DFT results

According to r²SCAN+rVV10, (001)-oriented polar orthorhombic Hf0.5Zr0.5O2 (space group Pca2_1) between short-circuited (110)-oriented molybdenum electrodes (8 cation planes thick, ordered alloy, bcc Mo strained to fit the film, abrupt single-domain model, polarization counted from cubic fluorite, with Hf in place of all the outermost cations at its top interface, polarized toward the top interface, at the interface that the polarization points away from) (remark: not checked against measurements) has an areal density of O(film)–Mo(electrode) contacts of 18.9 per nm², a minimum O(film)–Mo(electrode) interatomic distance d_min of 2.07 Å, a mean contact distance between the film's oxygen and the electrode's molybdenum atoms of 2.18 Å, an areal density of Zr(film)–Mo(electrode) contacts of 13.9 per nm², a minimum Zr(film)–Mo(electrode) interatomic distance d_min of 2.94 Å and a mean contact distance between the film's zirconium and the electrode's molybdenum atoms of 3.40 Å.